{"formula": "α-cristobalite SiO2(101) with an F coverage of 4.9 nm⁻²", "case": "ligand transfer F* + NbCl5 → Cl* + NbFCl4, which hands Cl to a top Si atom (originally bonded to 3 O and 1 F), cell area 1.63 nm²", "xc": "transition-state theory on r2SCAN+rVV10", "remark": "this method missed its lab check on barriers; a higher saddle may lie on the way", "log10 of the rate in s⁻¹ at which a free site reacts over the barrier with the gas at 1 Torr, 150 °C": -7.9, "log10 of the rate in s⁻¹ at which a free site reacts over the barrier with the gas at 1 Torr, 250 °C": -6.5, "log10 of the rate in s⁻¹ at which a free site reacts over the barrier with the gas at 1 Torr, 350 °C": -5.4, "log10 of the first-order rate constant in s⁻¹ for reaction of the adsorbed reactant at 150 °C": -0.6, "log10 of the first-order rate constant in s⁻¹ for reaction of the adsorbed reactant at 250 °C": 1.8, "log10 of the first-order rate constant in s⁻¹ for reaction of the adsorbed reactant at 350 °C": 3.4}
{"formula": "gaseous cyclo[C(C(CH2)(CH3))CHCHC(CH3)CHCH]", "case": "10 Pa partial pressure, N2 buffer gas at 100 Pa", "xc": "unimolecular rate theory on CCSD(T)//PBE0-D3(BJ)", "remark": "the same calculation in ωB97M-V missed its lab check on main-group rates; faster routes may be missing; the program warned about an electronic state", "common logarithm of the upper bound to the total one-step unimolecular thermal decomposition rate in s⁻¹ at 100 °C": -35.8, "common logarithm of the upper bound to the total one-step unimolecular thermal decomposition rate in s⁻¹ at 200 °C": -24.7, "common logarithm of the upper bound to the total one-step unimolecular thermal decomposition rate in s⁻¹ at 300 °C": -17.4, "common logarithm of the upper bound to the total one-step unimolecular thermal decomposition rate in s⁻¹ at 400 °C": -12.3, "lower bound on the temperature at which the total one-step unimolecular decomposition rate reaches 0.01 s⁻¹ [°C]": 760}
{"formula": "conversion of surface-bound MoOCl4 and BH2 into surface-bound MoOCl3 and BH2Cl on Mo(110)", "xc": "r2SCAN+rVV10//rev-vdW-DF2", "remark": "this method puts whole depositions too far uphill", "energy of reaction with all species adsorbed separately [eV]": -0.06}
{"formula": "HfZrO4", "sg": "P-1", "case": "Pb on Hf's site, an ordered alloy", "xc": "r2SCAN with HSE06 band edges", "remark": "a further charge may be stable", "upper limit of the stable charge-state range [e]": 0.00, "lowest charge state that is stable [e]": -2}
{"formula": "amorphous InGaZnO4 of low density (5.24 g/cm³)", "case": "24 Ga atoms, defect-free, quenched sample 3", "xc": "r2SCAN with semicore states", "remark": "such values missed their lab check; a learned potential made the glass", "avg. ⁷¹Ga QCC magnitude (C_Q, all sites) [MHz]": 18.1, "average absolute ⁷¹Ga NQCC (C_Q) across the 21 sites bonded to 4 O atoms [MHz]": 18.4, "average absolute ⁷¹Ga NQCC (C_Q) across the 3 sites bonded to 5 O atoms [MHz]": 16.0}
{"formula": "reactant complex of the gas-phase abstraction Ru(EtCp)2 + CH3 → Ru(cyclo[C(CHCH3)CHCHCHCH])(EtCp) + CH4", "case": "multiplicity = 2", "xc": "r2SCAN-D4//ωB97X-D3(BJ)", "remark": "not checked against measurements", "enthalpy minus the summed enthalpies of the isolated reactants, all at 298 K [kJ/mol]": -4.1}
{"formula": "elementary step SiCl3N(CH3)2* → SiCl2N(CH3)2* + Cl* at the Co/Si-terminated (110) surface of CoSi2", "xc": "RPBE//rev-vdW-DF2", "remark": "not checked against measurements", "energy of reaction with all species adsorbed separately [eV]": -0.54}
{"formula": "amorphous phase of In-Ga-Zn-O with 3:1:2 cation stoichiometry", "case": "O atom (neighbours Ga at 1.86 Å (which has 5 O), Zn at 1.98 Å (4 O), Zn at 2.16 Å (5 O), In at 2.21 Å (5 O)), pristine structure from quench run 2, 1 eV line broadening, absolute energy scale set by the measured peak of ZnO", "xc": "r2SCAN with half a core hole", "remark": "such values missed their lab check; a learned potential made the glass", "X-ray absorption onset E_onset at the O K edge (0.25 Mb criterion) [eV]": 532.01, "O K-edge XAS centroid (528–548 eV) [eV]": 538.89, "O K-edge XAS peak position (1st of 3 peaks) [eV]": 534.8, "O K-edge photoabsorption peak location (no. 2 of 3) [eV]": 537.4, "hν at O K-edge XAS peak 3 of 3 [eV]": 540.0}
{"formula": "gaseous PdF3⁻", "case": "singlet, anion of: palladium trifluoride", "xc": "ωB97X-D3(BJ)", "Hirshfeld charge on Pd [e]": 0.57, "lowest Hirshfeld partial charge on any F atom [e]": -0.55, "Hirshfeld charge of the most positive fluorine atom [e]": -0.48}
{"formula": "gaseous OEt", "case": "name: ethoxyl radical", "xc": "PBE0-D3(BJ)//ωB97X-D3(BJ)", "remark": "not checked against measurements; a structure keeps a stray imaginary mode", "vertical ionization potential [eV]": 10.23, "ionization energy (adiabatic, cation rearranged) [eV]": 6.41, "vertical first electron affinity [eV]": 1.29}
{"formula": "In-Ga-O in the amorphous phase (In:Ga at. ratio 1:1)", "case": "Ga atom (bonded to 4 O; 3.94 Å from the defect) at an O vacancy (charge 0; the missing O was bonded to 1 In and 2 Ga; nearest metals Ga at 1.5 Å, Ga at 1.6 Å, In at 2.3 Å, In at 3.5 Å and Ga at 3.6 Å)", "xc": "HSE06 on r2SCAN geometries", "remark": "such values missed their lab check; a learned potential made the glass; includes a lasting rearrangement of the glass; the sign means little, as η is near 1", "C_Q(⁷¹Ga) [MHz]": 7.0}
{"formula": "amorphous In-Zn oxide (In:Zn = 1:3)", "case": "Zn atom (bonded to 4 O; 3.60 Å from the defect) at interstitial H (charge -1; as H on metal; nearest metals Zn at 1.7 Å, Zn at 1.7 Å, Zn at 2.6 Å, Zn at 2.6 Å and Zn at 2.7 Å)", "xc": "LAK on r2SCAN geometries", "remark": "such values missed their lab check; a learned potential made the glass; usually not the lowest form at this charge", "⁶⁷Zn quadrupolar coupling constant C_Q [MHz]": -12.9}
{"formula": "process H2O + SiCl(OH)3 → HCl + Si(OH)4 in the aqueous phase", "case": "undissociated species, c = 1 mol/L, pure H2O as implicit solvent only", "xc": "ωB97M-V/SMD//B3LYP-D4", "remark": "checked against only a few measurements", "reaction free energy at 25 °C [kJ/mol]": -9.7, "electronic reaction energy [kJ/mol]": 2.0}
{"formula": "the gas-phase dissociative ionization e⁻ + W(O)H2 → W(O)H⁺ + H + 2 e⁻", "xc": "B2GP-PLYP-D3(BJ)//ωB97X-D3(BJ)", "remark": "not checked against measurements", "thermodynamic threshold energy at 0 K [eV]": 11.04}
{"formula": "the gas-phase dissociation ZnH(NEt2)⁻ → Zn(NEt2)⁻ + H", "xc": "ωB97M-V//ωB97X-D3(BJ)", "remark": "not checked against measurements; the ion is at best metastable", "ΔE of dissociation at 0 K [eV]": 1.83}
{"formula": "TiBr2(a) → TiBr(a) + Br(a) on the Si-terminated (111) face of TiSi2, Strukturbericht C54", "xc": "optB88-vdW//rev-vdW-DF2", "remark": "the same calculation in rev-vdW-DF2 missed its lab check", "intrinsic activation energy of the surface step, from the adsorbed reactant [eV]": 0.33}
{"formula": "Ti at the [1-10]-tilt Σ11 (113) symmetric grain boundary in fcc Ir", "case": "substitutional (Ir replaced), solute loading 8.16 atoms per nm²", "xc": "PBEsol with spin–orbit coupling + Landauer transport", "remark": "the same calculation in r2SCAN missed its lab check on pure metals' clean boundaries; the solute hardly binds there; the solute's site lies off the boundary plane; may not be converged", "solute contribution to the specific grain boundary resistance [fΩ m²]": 0.904, "specific resistance [fΩ m²]": 1.23, "mean electron reflectivity [%]": 70.5, "ballistic Landauer conductance per unit area [×10¹⁵ S/m²]": 0.5719}
{"formula": "regular Al-O bond near the interface of Al2O3 on As-terminated In0.5Ga0.5As(001)", "case": "1.0 Å into the amorphous Al2O3 from interface 1, the upper As-terminated (001) face of In0.5Ga0.5As against Al2O3, total charge 0, reaction: Al-O + HF → Al-F + H-O", "xc": "r2SCAN + harmonic transition-state theory", "remark": "one path at one site in one model; the bonds that change differ from those named; only H's modes are counted, with one too many at the saddle; no tunnelling; not checked against measurements", "hydrogen/deuterium rate ratio of the forward reaction at 125 °C": 1.9, "hydrogen/deuterium rate ratio of the forward reaction at 400 °C": 1.4, "hydrogen/deuterium rate ratio of the back reaction at 125 °C": 2.5, "hydrogen/deuterium rate ratio of the back reaction at 400 °C": 1.6}
{"formula": "reaction MoO* → Mo* + O* on Mo/N-terminated β-Mo2N(001)", "xc": "optB88-vdW//rev-vdW-DF2", "remark": "this method puts whole depositions too far uphill", "energy of reaction with all species adsorbed separately [eV]": 0.77}
{"formula": "gas-phase dissociative ionization e⁻ + styrene → Ph + C2H3⁺ + 2 e⁻", "xc": "PBE0-D3(BJ)//ωB97X-D3(BJ)", "thermodynamic threshold energy at 0 K [eV]": 13.55}
{"formula": "monolayer In2S3 in the α-In2Se3 structure", "case": "at -1% biaxial strain, in a form that is polar, but stacked as AbBaC, on the polar form's lattice", "xc": "r2SCAN", "remark": "not checked against measurements", "relative energy with respect to the polar structure [meV per 5-atom cell]": 5.38}
{"formula": "aqueous conversion of [Sn(C5H7O2)(H2O)2]⁺ (distorted seesaw, singlet, ligand bound by 2 carbonyl O) to [Sn(C5H7O2)(H2O)]⁺ (trigonal pyramidal, singlet, ligand bound by 2 carbonyl O)", "case": "balanced by liquid water; ligand, in any protonation state: acetylacetonate", "xc": "LC-ωPBE-D3(BJ)/SMD//B3LYP-D4 with no outer waters", "remark": "not checked against measurements", "ΔG° at 25 °C [kJ/mol]": 2.1}
{"formula": "amorphous phase of In-Ga-Zn-O with 1:3:2 cation stoichiometry", "case": "Ga atom (bonded to 4 O; 2.50 Å from the defect) at interstitial H (charge +1; as a hydroxyl; nearest metals Zn at 2.5 Å, In at 2.5 Å, Ga at 2.5 Å, Zn at 2.6 Å and In at 2.7 Å)", "xc": "LAK on r2SCAN geometries", "remark": "such values missed their lab check; a learned potential made the glass", "C_Q(⁷¹Ga) [MHz]": 15.3}
{"formula": "gaseous PdI⁻", "case": "anion of: palladium monoiodide", "xc": "ωB97M-V//ωB97X-D3(BJ)", "multiplicity of the electronic ground state": 1}
{"formula": "the gas-phase dissociative electron attachment e⁻ + Hdmap → CH2NMe2⁻ + CH3CHOH", "case": "parent molecule: 1-dimethylamino-2-propanol", "xc": "r2SCAN-D4//ωB97X-D3(BJ)", "remark": "not checked against measurements", "thermodynamic threshold energy at 0 K [eV]": 3.40}
{"formula": "amorphous In-Ga-Zn oxide (In:Ga:Zn = 2:2:1)", "case": "O atom (bonded to 2 In, 1 Ga and 1 Zn; 3.96 Å from the defect) at interstitial H (charge -1; as H on metal; nearest metals Ga at 1.7 Å, Zn at 1.8 Å, Zn at 2.7 Å, Ga at 3.0 Å and Ga at 3.1 Å)", "xc": "HSE06 on r2SCAN geometries", "remark": "such values missed their lab check; a learned potential made the glass; usually not the lowest form at this charge", "¹⁷O NMR quadrupolar coupling parameter C_Q [MHz]": 1.59}
{"formula": "hafnium monosilicide (HfSi)", "sg": "Pnma", "case": "off-center substitutional Cl at the Si site", "xc": "RPBE + defect scattering theory", "remark": "not checked against measurements; only the initial slope, as a whole at.% may add far less; spin-orbit coupling would change it", "orientationally averaged specific residual resistivity (dilute limit) [μΩ cm per at.%]": 35.7}
{"formula": "gas-phase reaction HfCl3(Me-amd) → HfCl2(Me-amd) + Cl", "case": "Me-amd: N,N'-dimethylacetamidinato", "xc": "a collision-limit estimate on ωB97M-V//PBE0-D3(BJ)", "remark": "not checked against measurements", "common logarithm of an upper bound on the high-pressure-limit rate constant in s⁻¹ at 200 °C": -39.6, "common logarithm of an upper bound on the high-pressure-limit rate constant in s⁻¹ at 300 °C": -29.8, "common logarithm of an upper bound on the high-pressure-limit rate constant in s⁻¹ at 400 °C": -23.0}
{"formula": "m-hafnium oxide", "case": "P incorporated on the O sublattice (P_O), charge +1, at a 3-fold site of O, C1 symmetry, atom: the defect's P, with 1 O and 3 Hf as neighbours", "xc": "r2SCAN", "highest local vibrational mode (LVM) frequency with only this atom allowed to move [cm^-1]": 485, "single-atom vibrational frequency along the axis of intermediate stiffness with all other atoms frozen [cm^-1]": 355, "Einstein-oscillator wavenumber ν̃_E for one atom vibrating along its axis of smallest force constant in an otherwise rigid lattice [cm^-1]": 299}
{"formula": "beta-silicon nitride", "sg": "P6_3/m", "case": "vacant N site paired with antisite Si on the N sublattice (Vac_N–Si_N), charge -3, spin 1/2, on the N site with 3 Si at a mean 1.74 Å and the N site with 3 Si at a mean 1.74 Å, about C1 symmetry, nucleus: Si with 4 N at 1.71 to 1.75 Å, 3.23 Å from the atom with the most spin", "xc": "HSE06", "remark": "the isotropic part lacks core polarization", "weakest principal silicon-29 hyperfine coupling [MHz]": -48.7, "²⁹Si A-tensor principal component of second-largest magnitude [MHz]": -49.0, "largest-magnitude principal value of the ²⁹Si hyperfine tensor [MHz]": -57.1}
{"formula": "bare Ru(0001) surface", "case": "reaction [C4H7O]* + Hf(MeCp)2Me(OMe) → Me* + [C4H7O]Hf(MeCp)2(OMe)* (Hf(MeCp)2Me(OMe) = methoxo(methyl)bis(methylcyclopentadienyl)hafnium) at a full inhibitor layer of butanal (bound by butanal → C4H7O* + ½ H2; 3.8 per nm²), less one molecule per cell,, 1.57 nm² periodic slab, gas held at 10 Pa", "xc": "transition-state theory on r2SCAN+rVV10", "remark": "not checked against measurements; an unconfirmed saddle; the product can fall back, so it assumes a further step that takes 1 s; with estimated vibrations", "log10 of the net rate per site in s⁻¹ at 150 °C, ignoring competing reactions": 0.8, "log10 of the net rate per site in s⁻¹ at 250 °C, ignoring competing reactions": -0.8, "log10 of the net rate per site in s⁻¹ at 350 °C, ignoring competing reactions": -3.4}
{"formula": "gaseous ZrCl4(AsH3)", "case": "name: (arsine)tetrachlorozirconium", "xc": "binary-encounter-Bethe (BEB) theory on Hartree-Fock orbitals with an ωB97M-V threshold", "remark": "not checked against measurements; Hartree-Fock's electronic state may differ from DFT's", "Maxwellian electron-impact ionization rate coefficient at Te = 2 eV [m³/s]": 3e-16, "Maxwellian electron-impact ionization rate coefficient at Te = 3 eV [m³/s]": 3.2e-15, "Maxwellian electron-impact ionization rate coefficient at Te = 5 eV [m³/s]": 2.4e-14, "Maxwellian electron-impact ionization rate coefficient at Te = 10 eV [m³/s]": 1.4e-13}